{"formula": "reaction Ti(N(CH3)2)4* + H* → Ti(N(CH3)2)3* + HN(CH3)2* on Si-terminated TiSi(210) (axes b < c < a)", "xc": "RPBE//rev-vdW-DF2", "remark": "this method puts whole depositions too far uphill", "reaction energy (each species adsorbed separately) [eV]": -1.39}
{"formula": "dissociation of adsorbed SiICH2CHCH2 into adsorbed CH2CHCH2 and SiI on the Si-terminated NiSi2(111) surface", "xc": "optB88-vdW//rev-vdW-DF2", "remark": "not checked against measurements", "reaction energy (each species adsorbed separately) [eV]": 0.31}
{"formula": "elementary step CH2CHC(O)CHCHC* + O* → CH2CHC(O)CHCC* + OH* on Rh(211)", "xc": "optB88-vdW//rev-vdW-DF2", "remark": "not checked against measurements", "reaction energy (each species adsorbed separately) [eV]": 0.12}
{"formula": "amorphous WO3 with an OH density of 4.1 nm⁻², as a model of native W oxide", "case": "reaction C2H3O2* + H* → AcOH at a full inhibitor layer of acetic acid (bound by AcOH + OH* → C2H3O2* + H2O; 3.4 per nm²), 1.46 nm² periodic slab model", "xc": "ωB97M-V//r²SCAN+rVV10", "remark": "r2SCAN+rVV10 missed its lab check on layers' densities and losses; one patch of a glass that a learned potential made", "reaction energy (to the adsorbed products) [eV]": 0.59, "reaction energy (to the separated products) [eV]": 1.52, "desorption energy of the gaseous product [eV]": 0.93}
{"formula": "elementary step CH3CH2C(O)CHCCHC* + O* → CH3CH2C(O)CHCCC* + OH* on Ir(211)", "xc": "rev-vdW-DF2", "remark": "not checked against measurements", "reaction energy (each species adsorbed separately) [eV]": 0.46}
{"formula": "elementary step cyclo[CCHCH(O)CHCHCH]* + O* -> cyclo[CCCH(O)CHCHCH]* + OH* on the Ru(10-15) surface", "xc": "rev-vdW-DF2", "remark": "not checked against measurements", "reaction energy (each species adsorbed separately) [eV]": -0.06}
{"formula": "the reaction NiCp(NO)* → Ni(NO)* + (Cp)* on Ni-terminated δ-Ni2Si(100) (axes b < a < c)", "xc": "optB88-vdW//rev-vdW-DF2", "remark": "this method puts whole depositions too far uphill", "reaction energy (each species adsorbed separately) [eV]": 0.26}
{"formula": "dissociation of adsorbed CH2CNCH2 into adsorbed CH2NC and CH2 on the Si-terminated CoSi2(111) surface", "xc": "r²SCAN+rVV10//rev-vdW-DF2", "remark": "not checked against measurements", "reaction energy (each species adsorbed separately) [eV]": 0.06}